DFT results

compound & symmetry & case & functional & remark & result \\
\hline
germanium (Ge) & #227 & compressed along the [100] axis, cell otherwise free to relax & r²SCAN & - & lowest phonon frequency (over a small supercell's wavevectors without the translations, negative if imaginary, at 14% compressive strain) 1.99 THz \\
silicon carbide (SiC) & #186 & 4H phase, stretched in the [2$\bar{1}$$\bar{1}$0] direction, transverse and shear stresses relaxed & r²SCAN & - & lowest phonon frequency (over a small supercell's wavevectors without the translations, negative if imaginary, at 22.5% tensile strain) 5.25 THz \\
rhodium metal (Rh) & #225 & compressed along the [100] axis, cell otherwise free to relax & r²SCAN & past the first instability in r2SCAN & lowest phonon frequency (over a small supercell's wavevectors without the translations, negative if imaginary, at 12% compressive strain) -2.39 THz \\
molybdenum disilicide (MoSi$_2$) & #139 & C11b-type structure, compressive loading in the [001] direction, uniaxial stress state & r²SCAN & past the first instability in r2SCAN & lowest phonon frequency (over a small supercell's wavevectors without the translations, negative if imaginary, at 18% compressive strain) -3.39 THz; lowest phonon frequency (over a small supercell's wavevectors without the translations, negative if imaginary, at 20% compressive strain) -5.37 THz; lowest phonon frequency (over a small supercell's wavevectors without the translations, negative if imaginary, at 30% compressive strain) -13.70 THz \\
niobium trialuminide (NbAl$_3$) & #139 & D022 structure, in tension along [110], other stresses relaxed & r²SCAN & - & lowest phonon frequency (over a small supercell's wavevectors without the translations, negative if imaginary, at 17.5% tensile strain) 0.93 THz \\
ruthenium (Ru) & #194 & relaxed [2$\bar{1}$$\bar{1}$0] tensile loading at a fixed hydrostatic pressure of 4 GPa, with the pressurized crystal as the stress and strain reference & r²SCAN & - & lowest phonon frequency (over a small supercell's wavevectors without the translations, negative if imaginary, at 10% tensile strain) 1.64 THz \\
ruthenium aluminide (RuAl) & #221 & relaxed [111] tensile loading at a fixed hydrostatic pressure of 4 GPa, with the pressurized crystal as the stress and strain reference & r²SCAN & run without spin, though a magnetic state lies lower at the highest stress; past the first instability in r2SCAN & lowest phonon frequency (over a small supercell's wavevectors without the translations, negative if imaginary, at 15% tensile strain) -1.81 THz \\
cobalt disilicide (CoSi$_2$) & #225 & C1 (fluorite) structure, hydrostatic pressure held at 8 GPa, pulled along [100] with the remaining stresses relaxed to that hydrostatic state, stress and strain zeroed after pressurization & r²SCAN & run without spin, though a magnetic state lies lower at the highest stress; past the first instability in r2SCAN & lowest phonon frequency (over a small supercell's wavevectors without the translations, negative if imaginary, at 15% tensile strain) -1.89 THz; lowest phonon frequency (over a small supercell's wavevectors without the translations, negative if imaginary, at 17.5% tensile strain) -2.32 THz; lowest phonon frequency (over a small supercell's wavevectors without the translations, negative if imaginary, at 20% tensile strain) -2.91 THz; lowest phonon frequency (over a small supercell's wavevectors without the translations, negative if imaginary, at 32.5% tensile strain) -1.47 THz; lowest phonon frequency (over a small supercell's wavevectors without the translations, negative if imaginary, at 50% tensile strain) -5.43 THz \\
tungsten (W) & #229 & [211] tensile deformation with full transverse and shear relaxation & r²SCAN & - & lowest phonon frequency (over a small supercell's wavevectors without the translations, negative if imaginary, at 15% tensile strain) 2.24 THz \\
lithium tantalate (LiTaO$_3$) & #161 & LiNbO$_3$-type, (01$\bar{1}$2)[0$\bar{1}$11] shear, other stress components relaxed & r²SCAN & - & lowest phonon frequency (over a small supercell's wavevectors without the translations, negative if imaginary, at 17.5% shear strain) 2.90 THz \\
carbon (C) & #227 & [110] tensile deformation with full transverse and shear relaxation & r²SCAN & past the first instability in r2SCAN & lowest phonon frequency (over a small supercell's wavevectors without the translations, negative if imaginary, at 20% tensile strain) 11.68 THz \\
molybdenum (Mo) & #229 & uniaxial strain ε$_{zz}$, z ⊥ (110), ε$_{xx}$ = ε$_{yy}$ = ε$_{xy}$ = 0 & r²SCAN & - & lowest phonon frequency (over a small supercell's wavevectors without the translations, negative if imaginary, at 15% tensile strain) 2.17 THz; lowest phonon frequency (over a small supercell's wavevectors without the translations, negative if imaginary, at 18% tensile strain) 1.74 THz \\
TaN & P-6m2 & WC-type structure, in hydrostatic tension & r²SCAN & - & lowest phonon frequency (over a small supercell's wavevectors without the translations, negative if imaginary, at 8% mean linear strain) 2.05 THz; lowest phonon frequency (over a small supercell's wavevectors without the translations, negative if imaginary, at 10% mean linear strain) 0.94 THz \\
aluminum oxide (Al$_2$O$_3$) & #167 & corundum structure, equibiaxial tensile strain in the (10$\bar{1}$0) plane, out-of-plane stress relaxed & r²SCAN & past the first instability in r2SCAN & lowest phonon frequency (over a small supercell's wavevectors without the translations, negative if imaginary, at 9.4% biaxial strain) -2.58 THz \\
zirconium diboride (ZrB$_2$) & #191 & AlB$_2$-type, (11$\bar{2}$2)[$\bar{1}$$\bar{1}$23] shear, other stress components relaxed & r²SCAN & - & lowest phonon frequency (over a small supercell's wavevectors without the translations, negative if imaginary, at 28% shear strain) 2.39 THz \\
indium arsenide (InAs) & #216 & [111] tensile deformation with full transverse and shear relaxation & r²SCAN & - & lowest phonon frequency (over a small supercell's wavevectors without the translations, negative if imaginary, at 15% tensile strain) 1.43 THz \\
tungsten disilicide (WSi$_2$) & #139 & C11b-type, [110] tensile loading, transverse and shear stresses relaxed & r²SCAN & - & lowest phonon frequency (over a small supercell's wavevectors without the translations, negative if imaginary, at 10% tensile strain) 2.11 THz \\
tantalum (Ta) & #229 & [100] tensile deformation with full transverse and shear relaxation & r²SCAN & - & lowest phonon frequency (over a small supercell's wavevectors without the translations, negative if imaginary, at 15% tensile strain) 1.32 THz \\
nickel monoaluminide (NiAl) & #221 & uniaxial strain ε$_{zz}$, z ⊥ (111), ε$_{xx}$ = ε$_{yy}$ = ε$_{xy}$ = 0 & r²SCAN & - & lowest phonon frequency (over a small supercell's wavevectors without the translations, negative if imaginary, at 12% tensile strain) 0.32 THz \\
InP & F-43m & under a constant hydrostatic pressure of 4 GPa, in shear on (111) along [11-2], other stresses relaxed, stress and strain counted from the hydrostatic state & r²SCAN & - & lowest phonon frequency (over a small supercell's wavevectors without the translations, negative if imaginary, at 28% shear strain) 1.46 THz \\
nickel monosilicide (NiSi) & #62 & MnP-type, b < a < c, uniaxial tension along [110], all other stress components relaxed & r²SCAN & - & lowest phonon frequency (over a small supercell's wavevectors without the translations, negative if imaginary, at 12.5% tensile strain) 2.33 THz \\
iridium (Ir) & #225 & relaxed [100] tensile loading at a fixed hydrostatic pressure of 8 GPa, with the pressurized crystal as the stress and strain reference & r²SCAN & - & lowest phonon frequency (over a small supercell's wavevectors without the translations, negative if imaginary, at 7.5% tensile strain) 2.33 THz; lowest phonon frequency (over a small supercell's wavevectors without the translations, negative if imaginary, at 10% tensile strain) 1.68 THz \\
Al & Fm-3m & under a constant hydrostatic tension of 2 GPa, in shear on (111) along [11-2], other stresses relaxed, stress and strain counted from the hydrostatic state & r²SCAN & - & lowest phonon frequency (over a small supercell's wavevectors without the translations, negative if imaginary, at 10.5% shear strain) 2.51 THz; lowest phonon frequency (over a small supercell's wavevectors without the translations, negative if imaginary, at 14% shear strain) 1.21 THz \\
LiNbO3 & R3c & LiNbO3-type structure, in uniaxial strain normal to (0001), lateral lattice held & r²SCAN & - & lowest phonon frequency (over a small supercell's wavevectors without the translations, negative if imaginary, at 9% tensile strain) 3.05 THz \\
niobium (Nb) & #229 & [110] tensile deformation with full transverse and shear relaxation & r²SCAN & the structure may change to another form before the highest stress & lowest phonon frequency (over a small supercell's wavevectors without the translations, negative if imaginary, at 7.5% tensile strain) 2.14 THz; lowest phonon frequency (over a small supercell's wavevectors without the translations, negative if imaginary, at 12.5% tensile strain) 2.12 THz \\
hafnia (HfO$_2$) & #14 & baddeleyite, a < b < c, β = 100°, uniaxial tensile stress along [010] & r²SCAN & - & lowest phonon frequency (over a small supercell's wavevectors without the translations, negative if imaginary, at 10% tensile strain) 2.36 THz \\
titanium nitride (TiN) & #225 & [110] tensile deformation with full transverse and shear relaxation & r²SCAN & - & lowest phonon frequency (over a small supercell's wavevectors without the translations, negative if imaginary, at 10% tensile strain) 1.51 THz; lowest phonon frequency (over a small supercell's wavevectors without the translations, negative if imaginary, at 12.5% tensile strain) -0.18 THz \\
platinum dialuminide (PtAl$_2$) & #225 & fluorite structure, uniaxial tension along [111], all other stress components relaxed & r²SCAN & - & lowest phonon frequency (over a small supercell's wavevectors without the translations, negative if imaginary, at 10% tensile strain) 1.26 THz; lowest phonon frequency (over a small supercell's wavevectors without the translations, negative if imaginary, at 15% tensile strain) 0.29 THz \\
aluminum nitride (AlN) & #186 & wurtzite, [0001] tension at a fixed hydrostatic pressure of 8 GPa, other stress components relaxed, stress and strain relative to the hydrostatic state & r²SCAN & - & lowest phonon frequency (over a small supercell's wavevectors without the translations, negative if imaginary, at 17.5% tensile strain) 4.59 THz \\